Calculated properties

r2SCAN with HSE06 band edges gives substitutional hydrogen on the oxygen site in ZnO (optimal growth conditions for forming the defect) (remark: further charges may be stable) an E_form (E_F at midgap) of 0.39 eV.

r2SCAN with HSE06 band edges predicts that substitutional chlorine on the oxygen site in orthorhombic Nb2BaO6 (Pbam) (Wyckoff position 4h (0.2, 0.54, 0.5), at the chemical potential limit most favourable to the defect) (remark: further charges may be stable) has an E_form (E_F at midgap) of 0.54 eV.

r2SCAN with HSE06 band edges gives the samarium self-interstitial in rhombohedral SmOF (optimal growth conditions for forming the defect) an E_form (E_F at midgap) of 1.20 eV.

r2SCAN with HSE06 band edges gives an oxygen-on-sulfur antisite in monoclinic La5O2NS4 (C2/m) (Wyckoff position 4i (0.34, 0, 0.76), at the chemical potential limit that most favours the defect) (remark: further charges may be stable) an E_form (E_F at midgap) of 0.66 eV.

r2SCAN with HSE06 band edges predicts that the barium self-interstitial in tetragonal ZrBaN2 (P4/nmm) (optimal growth conditions for forming the defect) (remark: further charges may be stable) has an E_form (E_F at midgap) of 1.58 eV.

r2SCAN with HSE06 band edges predicts that substitutional niobium on the hafnium site in tetragonal Hf3Ba4O10 (I4/mmm) (2a site (0, 0, 0), most favorable growth conditions for the defect) has an E_form (E_F at midgap) of -1.10 eV.

r2SCAN with HSE06 band edges predicts that a bismuth-on-magnesium antisite in monoclinic MgBi2O4 (C2/m) (optimal growth conditions for forming the defect) (remark: further charges may be stable) has an E_form (E_F at midgap) of 0.37 eV.

r2SCAN with HSE06 band edges predicts that F on S's site in 3R β-CuSCN (R3m) (in equilibrium with the phases into which the crystal would decompose) (remark: further charges may be stable) has an E_form (E_F at midgap) of 0.06 eV.

r2SCAN with HSE06 band edges gives substitutional hafnium on the zirconium site in orthorhombic ZrO2 (Pca21) (optimal growth conditions for forming the defect) (remark: further charges may be stable) an E_form (E_F at midgap) of 0.07 eV.

r2SCAN with HSE06 band edges gives a titanium-on-magnesium antisite in monoclinic MgTi2O10P2 (P21/c) (optimal growth conditions for forming the defect) (remark: further charges may be stable) an E_form (E_F at midgap) of -1.60 eV.

r2SCAN with HSE06 band edges gives a tantalum-on-magnesium antisite in corundum-type Ta2Mg4O9 (4d site at (1/3, 2/3, 0.31), at the chemical potential limit minimizing the defect formation energy) an E_form (E_F at midgap) of -2.06 eV.

r2SCAN with HSE06 band edges gives Mn on Cu's site in Cu2GeS3 (Imm2) (in the growth that favours it most) (remark: further charges may be stable) an E_form (E_F at midgap) of 0.45 eV.

r2SCAN with HSE06 band edges predicts that a bismuth-on-indium antisite in orthorhombic perovskite InBiO3 (Pna21) (optimal growth conditions for forming the defect) (remark: further charges may be stable) has an E_form (E_F at midgap) of 0.64 eV.

r2SCAN with HSE06 band edges gives substitutional aluminum on the titanium site in triclinic TiZr3Pb4O12 (P1) (optimal growth conditions for forming the defect) an E_form (E_F at midgap) of 0.08 eV.

r2SCAN+rVV10 with HSE06 band edges gives Eu on Hg's site in Hg(NO3)(OH) (P21/c) (in equilibrium with the phases into which the crystal would decompose) an E_form (E_F at midgap) of 0.50 eV.

r2SCAN with HSE06 band edges gives the strontium self-interstitial in orthorhombic perovskite ZrSrO3 (Pnma) (optimal growth conditions for forming the defect) (remark: further charges may be stable) an E_form (E_F at midgap) of 1.44 eV.